## interstitial La in a-SiN:H with 20 at.% H, Fermi energy at midgap
HSE06 on r²SCAN geometries results
remark: not checked against measurements; the glass is a bond-switching model; the guest binds to a flaw of the glass in some cells
most stable charge state: 1 e